Simulation summary

* gas-phase dissociative electron attachment e⁻ + TiCp2Cl2 → TiCp2Cl + Cl⁻: r2SCAN-D4//ωB97X-D3(BJ) (remark: not checked against measurements) thermochemical threshold at 0 K -0.25 eV
* fragmentation of an isolated CH2CHO molecule into HCO⁻ and CH2 upon electron attachment, parent molecule: vinoxy radical: PBE0-D3(BJ)//ωB97X-D3(BJ) (remark: not checked against measurements) thermochemical threshold at 0 K 4.07 eV
* ionizing collision of an electron with a free IrO(OH)2 molecule producing Ir(OH)2 + O⁺ + 2e: r2SCAN-D4//ωB97X-D3(BJ) (remark: not checked against measurements; includes a large, rough spin-orbit shift; a ground state's spin is unsure) thermochemical threshold at 0 K 18.89 eV
* electron-induced dipolar dissociation of gaseous FeI2(CO)2 into I⁻ and FeI(CO)2⁺: r2SCAN-D4//ωB97X-D3(BJ) (remark: not checked against measurements; a ground state's spin is unsure) thermochemical threshold at 0 K 7.02 eV
* fragmentation of an isolated Mo(C4H6)(CO)4 molecule into Mo(C4H6)(CO)3⁻ and CO upon electron attachment, ligand: butadiene: r2SCAN-D4//ωB97X-D3(BJ) (remark: not checked against measurements) thermochemical threshold at 0 K -0.36 eV
* the gas-phase dissociative electron attachment e⁻ + Si(SiH3)Cl2 → SiCl2⁻ + SiH3: PBE0-D3(BJ)//ωB97X-D3(BJ) (remark: not checked against measurements) thermochemical threshold at 0 K 0.40 eV
* the gas-phase dissociative electron attachment e⁻ + Ga(SiH3)3 → Ga(SiH3)2⁻ + SiH3: PBE0-D3(BJ)//ωB97X-D3(BJ) (remark: not checked against measurements) thermochemical threshold at 0 K 0.90 eV
* gas-phase dissociative ionization e⁻ + Sn(tBu)(NMe2)3 → Sn(tBu)(NMe2)2 + NMe2⁺ + 2 e⁻: r2SCAN-D4//ωB97X-D3(BJ) (remark: not checked against measurements; a ground state's spin is unsure; the ion is taken intact, though it has a lower isomer) thermochemical threshold at 0 K 10.63 eV
* the gas-phase ion-pair formation e⁻ + NHtBu → (CH3)2CNH⁺ + CH3⁻ + e⁻, parent molecule: tert-butylaminyl radical: B2GP-PLYP-D3(BJ)//ωB97X-D3(BJ) (remark: not checked against measurements) thermochemical threshold at 0 K 9.60 eV
* gas-phase dissociative electron attachment e⁻ + Cu(acac)(CNMe) → Cu(acac)⁻ + CNMe, CNMe: methyl isocyanide, acac: acetylacetonato: B2GP-PLYP-D3(BJ)//ωB97X-D3(BJ) (remark: not checked against measurements) thermochemical threshold at 0 K 1.66 eV
* the gas-phase dissociative ionization e⁻ + CHFI → CHF + I⁺ + 2 e⁻: B2GP-PLYP-D3(BJ)//ωB97X-D3(BJ) (remark: not checked against measurements) thermochemical threshold at 0 K 12.43 eV
* gas-phase ion-pair formation e⁻ + BH(NEt2) → BH⁻ + NEt2⁺ (rearranged) + e⁻: B2GP-PLYP-D3(BJ)//ωB97X-D3(BJ) (remark: not checked against measurements) thermochemical threshold at 0 K 9.62 eV
* dissociative electron capture by gaseous GaH2Br to give GaHBr + H⁻: r2SCAN-D4//ωB97X-D3(BJ) (remark: not checked against measurements) thermochemical threshold at 0 K 2.49 eV
* gas-phase dissociative ionization e⁻ + MoMeF2 → MoMeF⁺ + F + 2 e⁻: B2GP-PLYP-D3(BJ)//ωB97X-D3(BJ) (remark: not checked against measurements) thermochemical threshold at 0 K 13.46 eV
* the gas-phase dissociative electron attachment e⁻ + GaCl2I → GaCl2⁻ + I: CCSD(T)//ωB97X-D3(BJ) (remark: not checked against measurements) thermochemical threshold at 0 K -0.19 eV
* gas-phase ion-pair formation e⁻ + Hf(EtCp)(NMe2)3 → Hf(EtCp)(NMe2)2⁺ (rearranged) + NMe2⁻ + e⁻: r2SCAN-D4//ωB97X-D3(BJ) (remark: not checked against measurements) thermochemical threshold at 0 K 8.13 eV
* the gas-phase dissociative electron attachment e⁻ + BMe3(PH3) → BMe2(PH3) + CH3⁻: B2GP-PLYP-D3(BJ)//ωB97X-D3(BJ) (remark: not checked against measurements) thermochemical threshold at 0 K 3.53 eV
* the gas-phase dissociative electron attachment e⁻ + MoO2Cl2(NHMe2) → MoO2Cl(NHMe2) + Cl⁻: r2SCAN-D4//ωB97X-D3(BJ) (remark: not checked against measurements) thermochemical threshold at 0 K 0.03 eV
* the gas-phase dissociative ionization e⁻ + C2HF → CF⁺ + CH + 2 e⁻, parent molecule: fluoroacetylene: r2SCAN-D4//ωB97X-D3(BJ) thermochemical threshold at 0 K 17.03 eV
* dissociative electron capture by gaseous Mo(O)H to give MoO + H⁻: r2SCAN-D4//ωB97X-D3(BJ) (remark: not checked against measurements) thermochemical threshold at 0 K 2.21 eV
* the gas-phase dissociative ionization e⁻ + TaHCl4 → TaHCl3⁺ + Cl + 2 e⁻: PBE0-D3(BJ)//ωB97X-D3(BJ) (remark: not checked against measurements) thermochemical threshold at 0 K 11.35 eV
* electron ionization of gaseous SiCl(NCO) with neutral loss of SiCl to leave NCO⁺ and 2 free electrons: B2GP-PLYP-D3(BJ)//ωB97X-D3(BJ) (remark: not checked against measurements) thermochemical threshold at 0 K 16.52 eV
* gas-phase dissociative ionization e⁻ + SiCl2(NMe3) → SiCl2⁺ + NMe3 + 2 e⁻: B2GP-PLYP-D3(BJ)//ωB97X-D3(BJ) (remark: not checked against measurements) thermochemical threshold at 0 K 10.72 eV
* the gas-phase dissociative electron attachment e⁻ + WCl2Br → WCl2 + Br⁻: ωB97M-V//ωB97X-D3(BJ) (remark: not checked against measurements; a ground state's spin is unsure) thermochemical threshold at 0 K 0.51 eV